formula & system & functional & remark & result \\
\hline
monoclinic diarsenic triselenide & Mg$_\text{As}$, 4e Wyckoff site, 3 Se neighbours, mean distance 2.42 Å & HSE06 & - & shortest Mg–Se separation, defect charge +3 2.60 Å; off-centre displacement of the Mg atom at charge +3 2.32 Å; shortest Mg–Se separation, defect charge +1 2.56 Å; off-centre displacement of the Mg atom at charge +1 1.43 Å; shortest Mg–Se separation, defect charge -1 2.54 Å; off-centre displacement of the Mg atom at charge -1 0.31 Å \\
Pca2₁ HfO$_{2}$ with 6.25% Dy on cation sites, compensated by vacancies on 1.56% of O sites & fully relaxed, single Hf$_{30}$Dy$_{2}$O$_{63}$ SQS & HSE06 & not checked against measurements & arithmetic mean of the Voigt and Reuss bulk moduli 211 GPa; polycrystalline shear modulus in the Hill approximation 108 GPa \\
gaseous SiH3(OtBu) & name: (tert-butoxy)silane & binary-encounter-Bethe (BEB) theory on Hartree-Fock orbitals with an ωB97M-V threshold & not checked against measurements & Maxwellian-averaged ionization rate coefficient at an electron temperature of 2 eV 2e-16 m³/s; Maxwellian-averaged ionization rate coefficient at an electron temperature of 3 eV 2e-15 m³/s; Maxwellian-averaged ionization rate coefficient at an electron temperature of 5 eV 1.6e-14 m³/s; Maxwellian-averaged ionization rate coefficient at an electron temperature of 10 eV 9.6e-14 m³/s \\
bare Mo(110) versus amorphous Si$_{3}$N$_{4}$ with surface densities of 4.3 nm⁻² NH$_{2}$ and 4.3 nm⁻² NH & initial uptake of MoCl5 after the inhibitor C6H6 (100 Pa; a full layer wherever it stays), precursor partial pressure 10 Pa & transition-state theory on r2SCAN+rVV10 (no better than guessing on published processes) & this method missed its lab check on sticking probabilities; first steps on ideal surfaces, not a film's selectivity; one patch of a glass that a learned potential made; the slab has a lower form; this approach missed its lab check on selectivity; uptake on Mo(110) may be too high; uptake on Si3N4 may be too high & decadic logarithm of the uptake rate ratio r(Mo(110))/r(Si$_{3}$N$_{4}$) at 250 °C 0.0; decadic logarithm of the uptake rate ratio r(Mo(110))/r(Si$_{3}$N$_{4}$) at 400 °C 0.1; decadic logarithm of the uptake rate ratio r(Mo(110))/r(Si$_{3}$N$_{4}$) at 550 °C 0.5 \\